Computed values

DFT (r2SCAN) predicts that CaGe₃₈TcTe₈Se₃₂ (space group P1, #1) (remark: the magnetic order is undecided) has a highest magnetic moment on any atom of 0.71 μB, a saturation magnetisation μ_0M_s of 0.01 T and an energy of the lowest non-ferromagnetic order relative to the ferromagnetic state of 0.0 meV per magnetic atom.